{"compound": "C (carbon)", "space_group": "Fd-3m", "system": "coherent twin interface on the (111) plane, under 3% tensile strain along the plane's normal, counting the work against that constant stress", "method": "r2SCAN", "dilatation normal to the fault plane [Å]": 0.025}
{"compound": "GaSb", "space_group": "F-43m", "system": "intrinsic stacking fault on (111), under 3% compressive strain along the plane's normal, counting the work against that constant stress", "method": "r2SCAN", "dilatation normal to the fault plane [Å]": 0.05, "potential energy offset for electrons across the fault, cation-face side minus anion-face side [eV]": -0.019}
{"compound": "Au (gold)", "space_group": "Fm-3m", "system": "midpoint of the 1/6[11-2](111) slip path, in a short supercell", "method": "r2SCAN", "remark": "rough", "dilatation normal to the fault plane [Å]": 0.09}
{"compound": "(0001) generalized stacking fault at a displacement of ½ × 1/3[1-100] in random hcp Ru0.833Mo0.167", "system": "without segregation", "method": "r2SCAN", "remark": "rough", "dilatation normal to the fault [Å]": 0.10}
{"compound": "AlN (aluminium nitride)", "space_group": "P63mc", "system": "intrinsic I_2 fault on the (0001) plane, in a short supercell", "method": "r2SCAN", "dilatation normal to the fault plane [Å]": 0.067}
{"compound": "GaAs (gallium monoarsenide)", "space_group": "F-43m", "system": "intrinsic SF on (111), under 2% tensile biaxial strain in the plane", "method": "r2SCAN", "dilatation normal to the fault plane [Å]": 0.044, "potential energy offset for electrons across the fault, cation-face side minus anion-face side [eV]": 0.010}
{"compound": "BN", "space_group": "F-43m", "system": "antiphase boundary on (110), after sliding sideways from the ideal structure, with 2×10²⁰ free holes per cm³", "method": "r2SCAN", "dilatation normal to the fault plane [Å]": 0.067}
{"compound": "AlP (aluminum monophosphide)", "space_group": "F-43m", "system": "(111) lamella of four hexagonal-stacked layers, both faces together", "method": "r2SCAN", "dilatation normal to the fault plane [Å]": 0.04, "potential energy offset for electrons across the fault, cation-face side minus anion-face side [eV]": 0.133}
{"compound": "InSb", "space_group": "F-43m", "system": "antiphase boundary on (110), after sliding sideways from the ideal structure, under 3% tensile strain along the plane's normal, counting the work against that constant stress", "method": "r2SCAN", "dilatation normal to the fault plane [Å]": 0.036}
{"compound": "InN (indium mononitride)", "space_group": "P63mc", "system": "intrinsic I_2 fault on the (0001) plane, with 10×10²⁰ free holes per cm³", "method": "r2SCAN", "dilatation normal to the fault plane [Å]": 0.036}